DFT results

[MACE-MPA-0 (machine-learned potential)] molybdenum ditelluride, nanosheet, uniaxial Δa/a0 = +4.8%, with a the shortest lattice vector: ΔE vs. the undeformed cell = 20.19 meV per atom, uniaxial stress (tension positive) = 3.524 N/m
[rigid-ion Morse (force field)] zirconia (No. 137), [110] axis strained uniaxially by -1% (remark: doubtful): ΔE vs. the undeformed cell = 2.228 meV per atom, axial stress under uniaxial loading (tensile positive) = -6.502 GPa
[DFT-PBEsol] LiAgF₂ (No. 8), [100] axis strained uniaxially by -0.8%: ΔE vs. the undeformed cell = 0.133 meV per atom, axial stress under uniaxial loading (tensile positive) = -0.423 GPa
[GFN1-xTB (tight binding)] SnSi3C4 (P3m1), +1.5% biaxial strain in the (0001) plane: ΔE vs. the undeformed cell = 7.883 meV per atom, average of the two in-plane principal stresses (tension taken as positive) = 6.973 GPa
[PET-OMat-S (machine-learned potential)] otavite (cadmium carbonate), biaxially strained by -1.2% in the (10-10) plane: ΔE vs. the undeformed cell = 1.353 meV per atom, average of the two in-plane principal stresses (tension taken as positive) = -1.494 GPa
[MACE-MPA-0 (machine-learned potential)] RhPtPb4 (Cmme), -1% uniaxial strain along [100]: ΔE vs. the undeformed cell = 0.642 meV per atom, axial stress under uniaxial loading (tensile positive) = -0.882 GPa
[GFN1-xTB (tight binding)] ordered Sn₀.₁Si₀.₄Ge₀.₅ (No. 119), +1% [110] uniaxial strain, lateral dimensions fixed: ΔE vs. the undeformed cell = 0.805 meV per atom, axial stress under uniaxial loading (tensile positive) = 1.075 GPa
[PET-MAD-S 1.6 (machine-learned potential)] 6H-ZnSe (P63mc), +1.5% uniaxial strain along [1-100]: ΔE vs. the undeformed cell = 1.185 meV per atom, axial stress under uniaxial loading (tensile positive) = 1.159 GPa
[SevenNet-0 (machine-learned potential)] CoNi₃Ge₂Si₂ (No. 6), biaxially strained by -1.2% in the (001) plane: ΔE vs. the undeformed cell = 1.753 meV per atom, average of the two in-plane principal stresses (tension taken as positive) = -1.849 GPa
[PET-OMAD-S (machine-learned potential)] scheelite-type strontium tungstate, biaxially strained by -1.5% in the (001) plane: ΔE vs. the undeformed cell = 3.026 meV per atom, average of the two in-plane principal stresses (tension taken as positive) = -2.310 GPa
[DFT-PBE] NiZnSn₈ (No. 21), biaxially strained by -0.75% in the (100) plane: ΔE vs. the undeformed cell = 0.767 meV per atom, average of the two in-plane principal stresses (tension taken as positive) = -0.548 GPa
[DFT-r2SCAN] ordered AlP₀.₂₅As₀.₇₅ (No. 25), biaxially strained by -1.6% in the (001) plane: ΔE vs. the undeformed cell = 4.662 meV per atom, average of the two in-plane principal stresses (tension taken as positive) = -2.114 GPa
[PET-OMat-S (machine-learned potential)] Al₂NP (No. 166), [1-100] axis strained uniaxially by +0.75%: ΔE vs. the undeformed cell = 0.289 meV per atom, axial stress under uniaxial loading (tensile positive) = 0.707 GPa
[PET-OMAD-S (machine-learned potential)] ordered Ge₁.₅Si₁.₅N₄ (No. 5), (100) plane strained biaxially by +4.5%, remaining dimensions unchanged: ΔE vs. the undeformed cell = 60.57 meV per atom, average of the two in-plane principal stresses (tension taken as positive) = 18.99 GPa
[rigid-ion Morse (force field)] MgZnSi₂O₆ (No. 8), biaxially strained by +1% in the (100) plane: ΔE vs. the undeformed cell = 1.776 meV per atom, average of the two in-plane principal stresses (tension taken as positive) = 2.832 GPa
[PET-OMAD-S (machine-learned potential)] ordered Mg₀.₅Zn₀.₅O (No. 99), [001] axis strained uniaxially by +0.75%: ΔE vs. the undeformed cell = 0.306 meV per atom, axial stress under uniaxial loading (tensile positive) = 1.377 GPa
[DFT-PBEsol] tetragonal scheelite bismuth vanadate (No. 88), +1.5% [110] uniaxial strain, lateral dimensions fixed: ΔE vs. the undeformed cell = 1.717 meV per atom, axial stress under uniaxial loading (tensile positive) = 3.358 GPa
[DFT (LDA)] ordered GaSe₀.₂₅S₀.₇₅, nanosheet, uniaxially strained in-plane by -0.8%, normal to a shortest lattice vector: ΔE vs. the undeformed cell = 0.530 meV per atom, uniaxial stress (tension positive) = -0.636 N/m, mh* (harmonic average over directions) = 3.715 m0
[PET-OMat-S+D3(BJ) (machine-learned potential)] In3AlSb4 (Cm), +2% biaxial strain in the (010) plane: ΔE vs. the undeformed cell = 6.634 meV per atom, average of the two in-plane principal stresses (tension taken as positive) = 1.549 GPa
[SevenNet-0 (machine-learned potential)] ordered Ta₀.₂₅Nb₀.₇₅O₂ (No. 47), (010) plane strained biaxially by +2%, remaining dimensions unchanged: ΔE vs. the undeformed cell = 14.92 meV per atom, average of the two in-plane principal stresses (tension taken as positive) = 9.334 GPa
[vdW-DF-C09] HgZnSSe (P3m1), +0.5% biaxial strain in the (11-20) plane: ΔE vs. the undeformed cell = 0.285 meV per atom, average of the two in-plane principal stresses (tension taken as positive) = 0.393 GPa
[MACE-MPA-0 (machine-learned potential)] MgGd2Ge2 (P4/mbm), +1.5% uniaxial strain along [001]: ΔE vs. the undeformed cell = 1.921 meV per atom, axial stress under uniaxial loading (tensile positive) = 1.777 GPa
[DFT-PBEsol] ordered Cd₀.₅Zn₀.₅O (No. 160), +2.25% shear deformation between [11-20] and [0001]: ΔE vs. the undeformed cell = 0.378 meV per atom, τ = 0.386 GPa
[PET-OMAD-S (machine-learned potential)] PtZnAl₄ (No. 97), [001] axis strained uniaxially by -1.6%: ΔE vs. the undeformed cell = 1.699 meV per atom, axial stress under uniaxial loading (tensile positive) = -2.271 GPa
[EAM (force field)] Co2AgAu (P-6m2), +0.75% uniaxial strain along [1-100]: ΔE vs. the undeformed cell = 0.326 meV per atom, axial stress under uniaxial loading (tensile positive) = 0.981 GPa
[bond-order (force field)] zinc-blende cadmium telluride (No. 216), biaxially strained by +1.2% in the (001) plane: ΔE vs. the undeformed cell = 1.447 meV per atom, average of the two in-plane principal stresses (tension taken as positive) = 0.562 GPa
[PET-MAD-S 1.6 (machine-learned potential)] cubic Ba2BiTaO6 (Fm-3m), +3% uniaxial strain along [111]: ΔE vs. the undeformed cell = 4.435 meV per atom, axial stress under uniaxial loading (tensile positive) = 2.880 GPa
[PET-MAD-S 1.6 (machine-learned potential)] PbGe₅ (No. 12), [100] axis strained uniaxially by +3%: ΔE vs. the undeformed cell = 5.169 meV per atom, axial stress under uniaxial loading (tensile positive) = 2.126 GPa
[DFT-PBEsol] ordered Cd₀.₅Hg₀.₅S (No. 156), biaxially strained by -3.6% in the (10-10) plane: ΔE vs. the undeformed cell = 15.99 meV per atom, average of the two in-plane principal stresses (tension taken as positive) = -2.695 GPa
[LAK] B3 aluminum arsenide, biaxially strained by -1% in the (001) plane: ΔE vs. the undeformed cell = 1.892 meV per atom, average of the two in-plane principal stresses (tension taken as positive) = -1.286 GPa
[PET-OMat-S (machine-learned potential)] Ga3AlN4 (P-43m), +3% biaxial strain in the (110) plane: ΔE vs. the undeformed cell = 24.32 meV per atom, average of the two in-plane principal stresses (tension taken as positive) = 10.83 GPa
[DFT-PBE] molybdenum diselenide, nanosheet, strained +1.5% along both in-plane axes: ΔE vs. the undeformed cell = 5.402 meV per atom, average in-plane stress σ2D (+ tensile, − compressive) = 1.860 N/m